DFT results

Zr₅TeS₃ (space group Cm) by r²SCAN => computed energy gap 0.00 eV
TiPt (space group Pnma), (010) surface, 8.9 Å film by rMS-RPBEl => computed energy gap 0.00 eV
CaIrSn (space group P-62m) by MS0 => computed energy gap 0.00 eV
(100) CsRbPdSe₂ surface (space group Imm2), 15.3 Å film by HISS => computed energy gap 0.54 eV
La₃Y₅Bi₄As₂Te₂ (space group Cm) by HSE06 => computed energy gap 0.00 eV
Hf₂SnSe₆ (space group P3̄1m), ultrathin sheet, 4 layers by r²SCAN+D3(BJ) => computed energy gap 0.36 eV
TiNb3Si2 (space group Fmm2) by vdW-DF-cx => computed energy gap 0.00 eV
ScHfN2 (space group R-3m), (11-20) surface, 4.8 Å film by PBEsol => computed energy gap 0.00 eV
(101) Ag₂Cu₅ surface (space group I4/mmm), 8.2 Å film by HSE06 => computed energy gap 0.00 eV
V₄AgS₈ (space group I4̄m2) by PBEsol => computed energy gap 0.00 eV
(110) Cs₂Pt₃Te₄ surface (space group Fmmm), 12.1 Å film by HSEsol => computed energy gap 0.00 eV
ScAlO3, (010) film, about 8 Å thick (on the ordered crystal's own axes), with Ga for the outermost Sc by HSE06 => computed energy gap 4.48 eV
Rb₅H₃Cl₂ (space group C2/m) by HSE03 => computed energy gap 3.87 eV
BiAsSe3 (space group R3m), sheet, 1 layer by r²SCAN => computed energy gap 1.03 eV
Na6AsBi (space group P-6m2), (11-20) surface, 5.2 Å film by HSE06 => computed energy gap 0.70 eV
(112̄0) Sr₂LaRh surface (space group R3m), 4.1 Å film by HSE03 => computed energy gap 0.00 eV